## La2Si2O7 in non-crystalline form, reaction Si-O + H2O → Si-OH + H-O of one molecule with one Si-O bond, at one 1.59 Å bond picked for a low transition state, with the attacked Si bonded to 4 O, and the leaving O to 1 Si and 2 La at angles of 105° and 141° to the bond
PBE0-D3(BJ) on r2SCAN+rVV10 geometries results
remark: a learned potential made the glass; the attacked bond doesn't fully break
calculated cell bandgap at the Γ point after the reaction: 7.00 eV